Task: estimate the HISS result for the (11-20) surface of V3PO7 [R3m] (12.0 Å film).
Answer: electron affinity 2.86 eV

Q: What does r2SCAN meta-GGA give for the (0001) facet of Mg$_3$V$_2$O$_8$ [R-3m] (slab thickness = 4.6 Å)?
A: The electron affinity is 3.43 eV.